First-principles data

1. ZrCuZn3 in P21/m: DFT (r2SCAN) g(EF) 0.40 per eV per atom
2. CaNiIr in Imma: DFT (r2SCAN) volume 16.4 Å^3/atom
3. Eu3InO6 in Cmc21: DFT (r2SCAN) average Bader volume per Eu atom 15.1 Å^3, average Bader volume per In atom 15.0 Å^3, average Bader volume per O atom 14.3 Å^3
4. Ag2Mg2F7 in Fd-3m: DFT (r2SCAN) principal component of the electric field gradient at the silver site 14.3 ×10²¹ V/m², ηQ(Ag) 0.00, principal component of the electric field gradient at the magnesium site 0.81 ×10²¹ V/m², ηQ(Mg) 0.00, modulus of the magnesium nuclear quadrupole coupling e²Qq/h 3.91 MHz, Mg NQR frequency ν_NQR (highest line) 1.17 MHz